Computed values

compound, space group, theory, remark, alloy formation enthalpy from the I4/mmm parent compounds V3Pd2 and Hf3Pd2 [meV per atom]
orthorhombic Hf5VPd4, Cmmm, BLYP, doubtful: it includes the strain energy of another functional's geometry, -0.735